First-principles data

Within rev-vdW-DF2, the reaction Ta((CH3)3CN)(N(CH3)2)(NH3)* → Ta((CH3)3CN)(N(CH3)2)* + NH3* on N-terminated ε-TaN(10-11) is found to have a stretched Ta-N bond length in the TS geometry (bond breaking) of 3.49 Å, an abs(ν$_{imag}$) at the TS, rigid slab of 117 cm-1, a q$_{Bader}$(ads) at the TS of -0.30 e and an E$_{ZPE}$(TS) − E$_{ZPE}$(IS) of -0.06 eV.